Simulation summary

elementary step CH2N* → CH2* + N* at the Al/Ru-terminated (110) surface of RuAl
functional: harmonic transition-state theory on r²SCAN+rVV10//rev-vdW-DF2
remark: the same calculation in rev-vdW-DF2 missed its lab check on barriers; the slab's lower magnetic state isn't used
log10(k1/s⁻¹), forward step, T = 200 °C: -3.2
log10(k1/s⁻¹), forward step, T = 300 °C: -0.3
log10(k1/s⁻¹), forward step, T = 400 °C: 1.8
lg(k_rev/s⁻¹) at 300 °C, site-normalised, unit coverages: -2.7

gas-phase dissociative ionization e⁻ + As(NH2)(OtBu)2 → As(OtBu)2⁺ + NH2 + 2 e⁻
functional: B2GP-PLYP-D3(BJ)//ωB97X-D3(BJ)
remark: not checked against measurements
Eth (thermochemical, 0 K): 9.31 eV

the reaction N2H4* + Cl* → NH2NH* + HCl* on Rh(211) precovered with 5.6 Cl per nm², 1.07 nm² cell
functional: rev-vdW-DF2
transition-state N–H bond length for the bond being broken: 2.43 Å
transition-state H–Cl distance for the bond being formed: 1.33 Å
transition-state imaginary-mode wavenumber with immobile slab atoms, sign dropped: 432 cm⁻¹
net adsorbate charge at the transition state from Bader analysis: 0.04 e
zero-point energy correction to the forward activation energy: -0.17 eV

reaction HfCp2(NH)* → HfCp2* + NH* on Hf/N-terminated HfN(100)
functional: rev-vdW-DF2
remark: the barrier may be far too high, as the path may not begin at the reactant's lowest pose
transition-state Hf–N bond length for the bond being broken: 3.23 Å
transition-state imaginary-mode wavenumber with immobile slab atoms, sign dropped: 187 cm⁻¹
net adsorbate charge at the transition state from Bader analysis: -0.93 e
zero-point energy correction to the forward activation energy: 0.08 eV

protolytic elimination of HF from ReF6 + H2O2 to form Re(OOH)F5 in the gas phase
functional: CCSD(T)//ωB97X-D3(BJ)
remark: the same calculation in ωB97M-V missed its lab check on activation energies; strong spin-orbit coupling is left out; its basis overbinds saddles with such heavy atoms, so the barrier is probably too low
doublet TS enthalpy relative to isolated reactants (T = 298 K): 49.5 kJ/mol

In-Ga-Zn oxide (amorphous, 3:1:2 metal atomic ratio), Zn atom (bonded to 4 O; 2.37 Å from the defect) at interstitial H (charge -1; as a hydroxyl; nearest metals Zn at 2.4 Å, Zn at 2.5 Å, Ga at 2.9 Å, Ga at 3.2 Å and In at 3.3 Å)
functional: r2SCAN
remark: such values missed their lab check; a learned potential made the glass; it may ionize in a larger cell; metals trap two of the electrons, and in HSE06 such forms are almost never as stable as charge +1; includes a lasting rearrangement of the glass
QCC C_Q for Zn-67: 37.3 MHz
ηQ: 0.56

reaction Co(Me-amd)2* → Co(Me-amd)* + Me-amd* on Co/Si-terminated CoSi(100) precovered with 14.1 Si per nm², 1.56 nm² cell, Me-amd: N,N'-dimethylacetamidinate
functional: optB88-vdW//rev-vdW-DF2
remark: the same calculation in rev-vdW-DF2 missed its lab check on clean surfaces' barriers; the surface itself rearranges; the barrier may be far too high, as the path may not begin at the reactant's lowest pose; the saddle is mainly another motion than the bond's breaking; DFT didn't follow the whole path
activation energy from the adsorbed reactant: 1.26 eV

diamond-cubic germanium, titanium interstitial defect, at the measured lattice, charge +2, spin 1, about C3v symmetry, nucleus: Ge with 4 Ge at 2.45 to 2.57 Å and 1 Ti at 2.83 Å, 2.83 Å from the atom with the most spin, mean of 3 alike
functional: r²SCAN on HSE06 geometries
remark: a mean over unlike nuclei or directions
N↑ − N↓ in the atom's Voronoi cell: 0.039 electrons

an O vacancy holding one H in amorphous InGaZnO4 of low density (4.75 g/cm³), charge -1, with H bonded to Ga at 1.57 Å, and 2.56 Å from the nearest O
functional: r2SCAN
remark: a learned potential made the glass; this method's wavenumbers just missed their lab check
harmonic ν_max of H: 1891 cm⁻¹
Bader charge on H: -0.44 e

amorphous In-Ga oxide (In:Ga = 3:1), Ga atom (bonded to 4 O; 3.70 Å from the defect) at an O vacancy holding two H (charge +2; as one H on metal and a hydroxyl; the missing O was bonded to 2 In and 2 Ga; nearest metals Ga at 1.8 Å, In at 2.4 Å, Ga at 2.4 Å, In at 2.4 Å and Ga at 3.4 Å)
functional: r2SCAN
remark: not checked against measurements; a learned potential made the glass; without the cell's charged background, about 0.2 eV higher per unit of positive charge; with the core hole its sign may differ
Ga 1s BE shift (initial state only) vs. mean Ga BE of the defect-free film: -0.41 eV
defect-induced initial-state shift in the Ga 1s binding energy of the same atom: -0.11 eV

H interstitial near the SiO2/GaN(1-100) interface, 1.3 Å into the GaN from interface 2, bonded to 1 N at charge +1, bonded to 3 Ga at charge -1, Fermi level at the VBM of GaN, against H2 molecules
functional: HSE06
remark: one site in one model; not checked against measurements
ΔHf (q = +1): -1.09 eV

Si(100)-(2×1):Cl with one Cl on each dimer atom, etch step (*Ge)(*Si)(*SiCl)SiCl + Cl(g) → (*Ge)(*SiCl)SiCl2 + *Si• (Cl• breaking the Si-Si back bond; Ge in place of one of the site's Si neighbours), surface area of 1.18 nm² per cell
functional: RPBE//r²SCAN+rVV10
remark: not checked against measurements; without the halogen atom's spin-orbit coupling
ΔE_ads before reaction (negative if bound): -0.14 eV
energy of the product relative to the separated reactants: -0.72 eV

an extra Cl atom in amorphous TiN, mean over cells, without zero-point energy
functional: r2SCAN
remark: not checked against measurements; one hop may have a higher saddle; an unconverged hop may be higher; the chain of hops may not join up in DFT; for H in metallic glasses such barriers are mostly above the measured ones; a learned potential made the glass
Ea for permeation from Cl2(g) per atom: 2.19 eV

hydroxylated (0001) surface of hexagonal La2O3 with 10.0 OH groups per nm², C atom (in C6H16N2Zr; bonded to 2 H, N and C; one of 2 alike) of the adsorbed product of the step O-H* + O-Zr(NEtMe)3* → (O)2Zr(NEtMe)2* + HNEtMe (earlier: Zr(NEtMe)4 binds at O-H and loses NEtMe as HNEtMe), surface concentration Γ = 0.83 nm⁻²
functional: r²SCAN ΔSCF on r²SCAN+rVV10 geometries
remark: not checked against measurements; one of several forms of this termination; the surface is metastable, as it has a lower form; the product may have lower forms; a little less sure, as it converged slowly
ΔBE C 1s vs. C bonded to 2 H, N and C in Zr(NEtMe)4(g): -1.65 eV
final-state (screening) part of the C 1s shift (relative to C bonded to 2 H, N and C in gaseous Zr(NEtMe)4): -0.86 eV

In-Ga-Zn oxide (amorphous, 10:1:1 metal atomic ratio), H atom (neighbours In at 1.81 Å (which has 5 O); nearest O at 2.51 and 2.70 Å) at interstitial H (charge -1; as H on metal; nearest metals In at 1.8 Å, In at 2.6 Å, In at 2.9 Å, In at 3.0 Å and In at 3.1 Å)
functional: r2SCAN
remark: such values missed their lab check, which had only other elements; a learned potential made the glass; the structure isn't a minimum in HSE06; usually not the lowest form at this charge
²H quadrupole coupling constant C_Q: 0.048 MHz
ηQ: 0.04

a-Y2Si2O7, reaction Si-O + NH3 → Si-NH2 + H-O of one molecule with one Si-O bond, averaged over 3 representative bonds
functional: rev-vdW-DF2 on r²SCAN+rVV10 geometries
remark: barely checked against measurements; a learned potential made the glass; probably about 0.2 eV too low, to judge by coupled cluster on molecules; the search is unsure in glasses with a metal; at some sites a higher saddle may lie on the way; at some sites it includes the molecule's move from another atom, where it may react more easily; at some sites the H passes by way of another atom
energy barrier relative to the most stable pre-reaction complex at the bond: 0.94 eV

an N vacancy near the interface of amorphous Al2O3 on amorphous Si3N4, 1.2 Å into the amorphous Si3N4 from interface 2, at a site bonded to 3 Si
functional: HSE06
remark: one site in one model; the defect moves or rebonds away from this site
spin-only total magnetic moment of the supercell, charge state +1: 0.00 Bohr magnetons
d(Si–Si), shortest across the vacancy in the +1 charge state: 2.77 Å

bare (001) surface of monoclinic ZrO2, etch step *ZrF3 + HF(g) → *ZrF3-F + H (on 1 F) (HF splitting its H-F bond; once the site has reacted with 3 HF), simulation cell of 1.07 nm²
functional: r²SCAN+rVV10
remark: the surface is metastable, as it has a lower form
slab valence band maximum (VBM) including surface states, relative to vacuum, before reaction: -7.24 eV
E_LUMO − E_vac of the slab before reaction: -3.25 eV
μ⊥(TS) − μ⊥(initial surface) per cell, positive toward the vacuum: 0.06 e Å

Pt-for-N substitution at one site in the top plane of the N-terminated epsilon-TaN(10-11) surface, Pt displaced from the lattice site after relaxation
functional: rev-vdW-DF2
remark: this method missed its lab check on pure metals
substitution energy of Pt for N, Pt from solid Pt, N returned to gaseous NH3 minus 3/2 H2: 1.20 eV
E_seg (vs. equivalent site 4.8 Å deep, negative when this site is preferred): -5.70 eV

wurtzite GaN co-doped with Zn (6.25% of cation sites) and W (2.08% of cation sites), zero stress, single Ga44Zn3WN48 SQS, homogeneous polarization switching via the nonpolar h-BN-like phase
functional: r2SCAN
remark: not checked against measurements
switching barrier Eb: 435.9 meV per formula unit
energy of the switched state relative to the initial state, with the dopant sites unchanged: -3.3 meV per formula unit
spontaneous polarization Ps (half the switched charge along c): 132.5 μC/cm2

PtF3/PtSi(011) (b < a < c setting, Si-terminated) with 12.7 Pt/nm² preadsorbed, in-plane cell area 1.58 nm²
functional: rev-vdW-DF2
remark: this method missed its lab check on clean surfaces; the surface itself rearranges; a bond is so stretched that an adsorbate may be little more than its pieces; the layer rearranges into a lower form than its reference; an adsorbed state may be short-lived; the layer has a lower arrangement that the search missed; the layer is metastable
surface binding energy of the adsorbate, Eb (negative if bound): -3.98 eV

Cp2MoH2_ads → CpMoH2_ads + Cp_ads on Mo(321) precovered with 10.8 nm⁻² of H, in-plane cell area 1.67 nm²
functional: harmonic transition-state theory on rev-vdW-DF2
remark: this method missed its lab check on clean surfaces' barriers; an adsorbate's ring lies on the surface, and has nearly left its metal; may be too fast, as any rise to the separated fragments isn't counted
log10(k1/s⁻¹), forward step, T = 200 °C: 12.4
log10(k1/s⁻¹), forward step, T = 300 °C: 12.4
log10(k1/s⁻¹), forward step, T = 400 °C: 12.5

wurtzite beryllia, complex of a lithium atom occupying a beryllium lattice site and a fluorine atom occupying an oxygen lattice site, net charge 0 e
functional: r2SCAN
remark: such values missed their lab check, which had only other elements
initial-state contribution to the Be 1s XPS binding-energy shift from the pristine crystal, averaged over 3 atoms 2.2 Å from the defect centre: 0.67 eV
initial-state contribution to the Be 1s XPS binding-energy shift from the pristine crystal, averaged over 2 atoms 2.8 Å from the defect centre: -0.27 eV
initial-state contribution to the Be 1s XPS binding-energy shift from the pristine crystal, averaged over 2 atoms 3.4 Å from the defect centre: -0.34 eV

2H-MoS2 (P63/mmc) with Tc on 4.17% of the Mo sites (7.7×10²⁰ cm⁻³), bulk layered crystal, periodic array of neutral dopants, at the undoped r2SCAN+rVV10 lattice, a competing form, site symmetry -6m2
functional: r²SCAN+rVV10
remark: not checked against measurements
relative energy with respect to the preferred configuration with site symmetry mm2: 0.06 eV
interatomic distance from Tc averaged over its first nearest neighbors (1NN): 2.383 Å
Tc offset from the regular lattice position: 0.00 Å
magnetic moment per impurity atom: 0.67 Bohr magnetons

In-Ga-Zn oxide (amorphous, 2:1:2 metal atomic ratio), O atom (neighbours Ga at 1.88 Å (which has 4 O), Zn at 1.92 Å (3 O), In at 2.06 Å (4 O); 2.83 Å from the defect) at an O vacancy (charge +2; the missing O was bonded to 2 In and 1 Zn; nearest metals In at 2.2 Å, In at 2.3 Å, Zn at 2.5 Å, Zn at 2.9 Å and Ga at 3.5 Å)
functional: LAK ΔSCF on r²SCAN geometries
remark: not checked against measurements; a learned potential made the glass; without the cell's charged background, about 0.2 eV higher per unit of positive charge
oxygen 1s core-level binding energy minus its mean value in the film without defects: 0.90 eV

hydroxylated α-Al2O3(0001) with a bridging OH density of 15.3 nm⁻², band of the antisymmetric Ru-C stretch of C bonded to O and Ru (mixed with the skeletal bend at Ru bonded to six C and O; one mode per cell) at the reacting site after the step Ru(chd)(CO)3 → Ru(chd)(CO)2* + CO (chd = 1,3-cyclohexadiene), in-plane cell area of 1.4 nm²
functional: PBEsol
remark: such values missed their lab check in r2SCAN+rVV10; the product may have lower forms
harmonic frequency ω: 495 cm⁻¹

α-gallium(III) nitride, complex of a hydrogen interstitial defect and a cadmium atom occupying a gallium lattice site, charge 0, atom: Cd with 4 N at 2.16 to 2.36 Å, part of the defect
functional: PBEsol ΔSCF on r²SCAN geometries
remark: such values missed their lab check, which had only other elements
Cd 3d core-level binding energy shift relative to substitutional Cd on the Ga site in charge state -1: 0.95 eV

oxygen vacancy in amorphous indium–hafnium oxide (In:Hf atomic ratio 5:1), EF at the CBM, referenced to ½O2
functional: r2SCAN
remark: a learned potential made the glass; not checked against measurements
standard deviation of the site-dependent formation energy for the charge state q = +2: 0.56 eV

Sc-site Co at the commensurate Al3Sc(111)/TiN(111) heterointerface, N-terminated on the TiN side, Γ = 1/0.87 atoms/nm², 1:4 interface supercell, twisted by 0°, TiN lattice strained -3.4% and -3.4%
functional: r2SCAN
remark: not checked against measurements; an idealized interface, with no sites tried inside the TiN; the solute relaxes over 1 Å off that site
solute segregation energy to the energetically preferred site from a substitutional site in bulk Al3Sc (negative if bound): -0.82 eV

a-GaZnO (Ga:Zn = 2:1), O vacancy holding one H (charge +1)
functional: r2SCAN
remark: not checked against measurements; a learned potential made the glass; without the cell's charged background, about 0.2 eV higher per unit of positive charge; with the core hole its sign may differ; some sites include a lasting rearrangement of the glass
initial-state O 1s core-electron binding energy shift (ΔCEBE) from the same atoms in the defect-free host, averaged over O within 4 Å of the defect, mean of 25 sites sampled: 0.08 eV
initial-state O 1s core-level shift (CLS) in binding energy, averaged over O within a 4 Å radius of the defect versus the same atoms in the pristine host, lowest among 25 defect sites: -0.24 eV
initial-state ΔEB(O 1s) (mean for the defect's O neighbors within 4 Å, referenced to the same atoms in the defect-free cell, highest of 25 sites): 0.32 eV

wurtzite AlN with 2.08% Hf on the cation sublattice and 2.08% C on the anion sublattice, zero stress, single Al47HfCN47 SQS, homogeneous polarization switching via the nonpolar h-BN-like phase
functional: r2SCAN
remark: not checked against measurements
switching barrier Eb: 224.5 meV per formula unit
energy of the switched state relative to the initial state, with the dopant sites unchanged: 3.6 meV per formula unit
spontaneous polarization Ps (half the switched charge along c): 132.1 μC/cm2

amorphous Ga2O3 with one O atom replaced by F, averaged over sites
functional: HSE06 (relaxed in HSE06)
remark: a learned potential made the glass; not checked against measurements
Fermi level, counted upwards from the conduction band minimum, at which the ion takes two electrons and parts into a neutral O vacancy and a distant ion (charge +1): -0.13 eV